## titanium at the Σ5 [001](310) symmetrical tilt grain boundary in fcc copper, Cu-site substitution, solute areal density 1.24 nm⁻²
PBEsol + Landauer transport results
remark: the same calculation in r2SCAN missed its lab check on pure metals' clean boundaries; may not be converged; its magnetic state is unsure
specific resistance added to the clean boundary's: 0.155 fΩ m²
specific resistance: 0.306 fΩ m²
mean electron reflection probability: 26.0 %
Landauer conductance per area: 0.8499 ×10¹⁵ S/m²

## nitrogen-containing Σ = 3 (110) twist boundary in body-centred cubic Mo, interstitial solute, areal density 1.19 nm⁻²
r2SCAN + Landauer transport results
remark: this method missed its lab check on pure metals' clean boundaries; may not be converged
specific resistance added to the clean boundary's: 0.065 fΩ m²
specific resistance: 0.825 fΩ m²
mean electron reflection probability: 48.8 %
Landauer conductance per area: 0.5919 ×10¹⁵ S/m²

## Mo at the symmetric (20-21)[1-210] tilt GB in Ru (hcp), Ru-site substitution, solute areal density 1.39 nm⁻²
PBEsol + Landauer transport results
remark: the same calculation in r2SCAN missed its lab check on pure metals' clean boundaries; may not be converged
specific resistance added to the clean boundary's: 0.053 fΩ m²
specific resistance: 0.525 fΩ m²
mean electron reflection probability: 44.0 %
Landauer conductance per area: 0.8370 ×10¹⁵ S/m²

## substitutional Mg on Ru sites at the Σ3 (112)[1-10] STGB in CsCl-structured RuAl, 4.59 solutes per nm² of boundary
LAK + Landauer transport results
remark: the same calculation in r2SCAN missed its lab check on pure metals' clean boundaries; the solute changed the boundary's structure; may not be converged
specific resistance added to the clean boundary's: 1.12 fΩ m²
specific resistance: 1.82 fΩ m²
mean electron reflection probability: 71.3 %
Landauer conductance per area: 0.3915 ×10¹⁵ S/m²

## substitutional P on Ni sites at the Σ3 (112)[1-10] STGB in CsCl-structured NiAl, 2.49 solutes per nm² of boundary
LAK + Landauer transport results
remark: the same calculation in r2SCAN missed its lab check on pure metals' clean boundaries; may not be converged
specific resistance added to the clean boundary's: 0.463 fΩ m²
specific resistance: 0.769 fΩ m²
mean electron reflection probability: 44.6 %
Landauer conductance per area: 0.5794 ×10¹⁵ S/m²